Crystal  System  Functional  Remark  Result
O vacancy with 2 N in place of 2 O beside it near the interface of amorphous Al2O3 on β-Ga2O3(-201)  depth 1.1 Å in β-Ga<sub>2</sub>O<sub>3</sub> (from interface 1)  r²SCAN  one site in one model; the defect moves or rebonds away from this site; includes a wider rearrangement of the stack; not checked against measurements  passivation reaction energy (negative if exothermic) exchanging atoms with N2 molecules and O2 molecules (Fermi level at mid-gap of β-Ga2O3) 8.87 eV
O vacancy with 2 N in place of 2 O beside it near the interface of HfO2 on Si(001)  d = 0.3 Å from interface 1 (upper Si(001)/a-HfO<sub>2</sub> interface) into amorphous HfO<sub>2</sub>  HISS  one site in one model; the defect moves or rebonds away from this site; a nearby site is lower; includes a wider rearrangement of the stack; not checked against measurements  passivation energy relative to molecular N<sub>2</sub> and O<sub>2</sub>, E<sub>F</sub> at Si mid-gap, negative when exothermic 4.75 eV